compound; case; method; remark; result
aqueous-phase hydrolysis of the Si-N linkage by H₃O⁺ in the Si(CH₃)(NH₂)₂-NHSiH₃ cluster representing SiCN; 3 additional explicit water molecules, 1 M etchant, associative mechanism; ωB97M-V/SMD//B3LYP-D4; this method missed its lab check; "Gibbs energy of the fourth transition state relative to the separated reactants (Si-N breaks, 25 °C) -35.8 kJ/mol; Gibbs energy of the product complex relative to the separated reactants (25 °C) -102.1 kJ/mol"
aqueous cleavage of the Hf-O bond of Hf(OH)3-OZr(OH)3 (a cluster model of doped or mixed HfO2) by H3PO4; microsolvated by 3 extra waters, 1 mol/L etchant, metal binds the entering ligand first; ωB97M-V/C-PCM//B3LYP-D4; "this method missed its lab check; in ωB97M-V/SMD it lies below a neighboring minimum, so is no barrier from that side; includes the metal's uptake of water; the metal may hold too few waters; forms with a further bridge, which can be much lower, were left out"; "Gibbs energy of the fourth transition state relative to the separated reactants (2 H transfers, 25 °C) -129.3 kJ/mol; Gibbs energy of the fifth transition state relative to the separated reactants (Hf-O breaks, 25 °C) -120.3 kJ/mol"